formula  case  functional  remark  abs. face-to-face vacuum-level offset [eV]
unsupported 6-cation-layer HfO2 (100) slab cleaved from the monoclinic P21/c phase  with 1 H2O taken up on each face per 27 Å² cell  r2SCAN on r2SCAN+rVV10 geometries  not checked against measurements; sensitive to the arrangement of H  0.00
a free-standing (-101) film of 8 cation layers cut from monoclinic (P21/c) ZrO2  with 1 HCl taken up on each face per 35 Å² cell  LDA on r2SCAN+rVV10 geometries  not checked against measurements; sensitive to the arrangement of H  0.00
unsupported 6-cation-layer Hf0.5Zr0.5O2 (010) slab cleaved from the monoclinic P21/c phase  Hf and Zr in alternate planes, with 2 H2O taken up on each face per 27 Å² cell  PBEsol on r2SCAN+rVV10 geometries  not checked against measurements; sensitive to the arrangement of H  0.02